Compound  Symmetry  Case  Theory  Remark  E$_{form}$ [eV]
Cd$_{2}$HgTe$_{3}$  C2, #5  Hg$_{\mathrm{Te}}$[0] center (3-fold site), 24-atom cell, chemical potentials of the pure elements  HSE06  doubtful: it includes the strain energy of another functional's geometry  1.7
Cd5Zn2STe6  P1  neutral S-on-Te antisite (site 1 of 6), 28-atom cell, from the pure elements  r2SCAN+rVV10  doubtful: it includes the strain energy of another functional's geometry  -0.5
Ti$_{3}$SiN$_{2}$  P6$_{3}$/mmc, #194  Vac$_{\mathrm{Ti}}$[0] center (3-fold site), 48-atom cell, chemical potentials of the pure elements  HSE06  doubtful: it includes the strain energy of another functional's geometry  2.9
Mg$_{7}$YZn$_{5}$  Cm, #8  Vac$_{\mathrm{Zn}}$[0] center (12-fold site), 26-atom cell, chemical potentials of the pure elements  r2SCAN  -  1.4
Li$_{2}$H$_{4}$O$_{2}$BrI  Pmm2, #25  I$_{\mathrm{Br}}$[0] center, 40-atom cell, chemical potentials of the pure elements  HSE06  -  0.6
HgCdSTe  R3m, #160  Cd$_{\mathrm{Hg}}$[0] center, 28-atom cell, chemical potentials of the pure elements  AM05  doubtful: it includes the strain energy of another functional's geometry  -0.7
In$_{4}$Al$_{4}$As$_{3}$Sb$_{5}$  Cm, #8  Sb$_{\mathrm{As}}$[0] center (site 1 of 2), 32-atom cell, chemical potentials of the pure elements  PBEsol  -  0.4
CaPbTi$_{2}$O$_{6}$  Amm2, #38  Ti$_{\mathrm{i}}$[0] center, 40-atom cell, chemical potentials of the pure elements  OFR2  doubtful: it includes the strain energy of another functional's geometry  2.3
NiCuAl$_{4}$  P$\bar{3}$m1, #164  Vac$_{\mathrm{Al}}$[0] center (12-fold site), 24-atom cell, chemical potentials of the pure elements  PET-OMat-S (machine-learned potential)  -  1.3
Zr$_{3}$C$_{2}$Si  P6$_{3}$/mmc, #194  O$_{\mathrm{i}}$[0] center, 36-atom cell, chemical potentials of the pure elements  r2SCAN  -  -3.1
CrTiVSe$_{4}$  P1, #1  Va$_{\mathrm{Se}}$[0] center (next to 1 Cr, 2 Ti and 1 V), 35-atom cell, chemical potentials of the pure elements  SevenNet-0 (machine-learned potential)  -  3.0
LaCuAuGe$_{2}$  I$\bar{4}$m2, #119  Vac$_{\mathrm{Cu}}$[0] center, 25-atom cell, chemical potentials of the pure elements  r2SCAN-L  doubtful: it includes the strain energy of another functional's geometry  0.4
K$_{2}$FeGeTe$_{4}$  I$\bar{4}$2m, #121  Vac$_{\mathrm{K}}$[0] center, 32-atom cell, chemical potentials of the pure elements  r2SCAN  -  2.1
MgCo$_{2}$BiO$_{6}$  R3, #146  Co$_{\mathrm{Mg}}$[0] center, 40-atom cell, chemical potentials of the pure elements  MS-PBEl  doubtful: it includes the strain energy of another functional's geometry  4.0
In5As2Sb3  Cm  neutral In-on-Sb antisite (site 1 of 2), 30-atom cell, from the pure elements  r2SCAN+D3(BJ)-ATM  -  1.7
HfCoAl$_{5}$  P4/mmm, #123  Vac$_{\mathrm{Al}}$[0] center (11-fold site), 28-atom cell, chemical potentials of the pure elements  LDA  -  2.0